Simulation summary

r2SCAN+U+rVV10 gives monoclinic CuCr2O7 in C2/c a calculated band gap of 1.61 eV.